Simulation summary

| Compound | Functional | Remark | Result |
|---|---|---|---|
| amorphous Zn52Ga23Si13Sn12 oxide | r2SCAN | a learned potential made the glass | static dielectric constant 11.6 |
| amorphous Ge20Se44Te36 | r2SCAN with HSE06's shift | a learned potential made the glass | refractive index at 1550 nm 3.138 |
| amorphous Si19Sb15Te66 | r2SCAN+rVV10 | a learned potential made the glass | volumetric mass density 5.038 g/cm3; Young's modulus 18.7 GPa; average CN 2.60; mean bond distance 2.677 Å; formation energy relative to the pure elements 0.0135 eV per atom |
| amorphous Ti-Si-Ta-O (cation ratio Ti:Si:Ta = 51:35:14) | r2SCAN+rVV10 | a learned potential made the glass | volumetric mass density 3.733 g/cm3; Young's modulus 78.7 GPa; mean number of nearest neighbours around a cation 4.77; mean bond distance 1.816 Å; formation energy relative to the pure elements -3.12 eV per atom |
| amorphous gallium-germanium-tellurium (11 at.% Ga, 26 at.% Ge and 63 at.% Te) | r2SCAN with HSE06's shift | a learned potential made the glass | refractive index at 1550 nm 4.173 |
| amorphous (La$_{0.42}$Al$_{0.3}$Sc$_{0.28}$)$_{2}$O$_{3}$ | r2SCAN+rVV10 | a learned potential made the glass | volumetric mass density 4.912 g/cm3; Young's modulus 101 GPa; mean number of nearest neighbours around a cation 5.80; mean bond distance 2.234 Å; formation energy relative to the pure elements -3.61 eV per atom |
| amorphous Zr52Sr33La15 oxynitride with 43% N | r2SCAN with HSE06's shift | a learned potential made the glass | calculated E$_{Tauc}$ 3.09 eV; refractive index at 633 nm 2.311 |
| amorphous Zn-Si-O (cation ratio Zn:Si = 74:26) | r2SCAN+rVV10 | a learned potential made the glass | volumetric mass density 4.498 g/cm3; Young's modulus 83.8 GPa; mean number of nearest neighbours around a cation 4.10; mean bond distance 1.890 Å; formation energy relative to the pure elements -2.05 eV per atom |